H abstraction from the hfac ligand, Rh(hfac)(CO)₂* → Rh(CF₃C(O)CC(CF₃)O)(CO)₂* + H*, on Al-covered Rh(211) (5.6 nm⁻²), 1.78 nm² cell, hfac: hexafluoroacetylacetonate; RPBE//rev-vdW-DF2 (remark: the barrier may be too low, as DFT didn't follow the whole path); TS energy vs. gas-phase reactant -0.27 eV
bond-breaking step that turns adsorbed SiCl₃F into adsorbed SiCl₂F plus chlorine adatom on Co/Si-terminated CoSi₂(110); RPBE//rev-vdW-DF2; TS energy vs. gas-phase reactant 0.99 eV
reaction Ru(cod)(CO)3* → Ru(CO)3* + cod* on Ru(0001) precovered with 1.3 cod per nm², 1.59 nm² cell, cod: 1,5-cyclooctadiene; rev-vdW-DF2 (remark: this method missed its lab check on clean surfaces' barriers; only an estimate, as no saddle converged); TS energy vs. gas-phase reactant -1.26 eV; difference in gas-referenced transition-state energy between the covered and clean surfaces (covered − clean) 0.65 eV
elementary step AlH(CH₃)₂* → AlH(CH₃)* + CH₃* over the Al/Ir termination of IrAl(110) after deposition of 3.9 Al atoms per nm², periodic surface cell of 1.02 square nanometres; RPBE//rev-vdW-DF2 (remark: the saddle is mainly another motion than the bond's breaking); TS energy vs. gas-phase reactant -0.67 eV
bond-breaking step (CH₃)₂NNH₂* → CH₃N(CH₂)NH₂* + hydrogen adatom on iridium (111) with a preadsorbed CH₂CHCH₂ density of 2.9 nm⁻², periodic surface cell of 1.03 square nanometres; r2SCAN+rVV10//rev-vdW-DF2 (remark: the same calculation in rev-vdW-DF2 missed its lab check on clean surfaces' barriers; the layer rearranges into a higher form than its reference, and a lower one may exist; any barrier to entering the layer is left out); TS energy vs. gas-phase reactant -0.76 eV
reaction Cu(dmap)2* → Cu(dmap)* + dmap* on Al-terminated θ-CuAl2(001) precovered with 10.9 O per nm², 1.83 nm² cell, dmap: 1-dimethylamino-2-propoxide; RPBE//rev-vdW-DF2 (remark: the layer has a lower arrangement that the search missed; the surface itself rearranges; the layer rearranges into a higher form than its reference, and a lower one may exist); TS energy vs. gas-phase reactant -0.95 eV
reaction Mo(CH2CHCH2)Cp(CO)2* → Mo(cyclo[CCHCHCHCH])(CH2CHCH2)(CO)2* + H* on Mo(321) precovered with 1.8 CH2CHCH2 per nm², periodic surface cell of 1.67 square nanometres; optB88-vdW//rev-vdW-DF2 (remark: the same calculation in rev-vdW-DF2 missed its lab check on clean surfaces' barriers; the layer rearranges into a higher form than its reference, and a lower one may exist; the search may have missed a lower arrangement of the layer); TS energy vs. gas-phase reactant -3.62 eV; difference in gas-referenced transition-state energy between the covered and clean surfaces (covered − clean) 0.54 eV
reaction AlH3(N(CH3)3)* → AlH3* + N(CH3)3* on Al-terminated Al3Ta(110) precovered with 17.9 Ta per nm², periodic surface cell of 1.4 square nanometres; rev-vdW-DF2 (remark: this method missed its lab check on clean surfaces' barriers; further bonds break past the saddle); TS energy vs. gas-phase reactant -3.26 eV; difference in gas-referenced transition-state energy between the covered and clean surfaces (covered − clean) -2.24 eV